| formula | space group | measured | functional | remark | result |
|---|---|---|---|---|---|
| Li₂Pd₂H₅ | P4/mmm | - | DFT-PBEsol | - | magnetic moment 0.00 Bohr magnetons per atom |
| Pt3Si4 | Pnma | - | DFT-r2SCAN | - | signed spin polarisation of the current (majority +, minority −) 0.00 %; min. plasma freq. over all directions 2.81 eV; largest principal plasma frequency 4.30 eV; product of bulk resistivity and electron mean free path 25.4 10⁻¹⁶ Ω m²; ρλ along the best axis 16.7 10⁻¹⁶ Ω m²; ρλ along the worst axis 39.4 10⁻¹⁶ Ω m² |
| Ac2S3 | R-3c | Ac2S3 (cubic Ce2S3 type, I-43d): density 6.75 g/cm³ (X-ray density from lattice constants, X-ray diffraction) | DFT-r2SCAN | - | density 5.56 g cm⁻³; energy relative to competing phases 71 meV per atom; cohesive energy (E_coh) 5.64 eV per atom |
| Ag₂Te₃(10-17) surface | R-3m | - | r2SCAN+rVV10 | perhaps lowered by a distortion | surface energy σ 0.47 J/m2 |
| Fe₂Cr₃O₁₂ | P2₁/c | - | r2SCAN+U | - | E_f -1.63 eV per atom |
| MgBr₂ | P4₂/mnm | - | a calculation of effective masses (r2SCAN on HSE06's structure, without spin-orbit coupling) | - | energy separation to the next band at the valence band maximum 0.35 eV |
| GeSi₄O₂S₄ | I-4m2 | - | QSGW | - | theoretical band gap 4.53 eV |
| L11 CoPt | R-3m | CoPt (phase not stated): Young's modulus 196.13 GPa (tempered after quenching, partly ordered) | DFT-r2SCAN | - | elastic shear modulus 108 GPa; elastic modulus 282 GPa |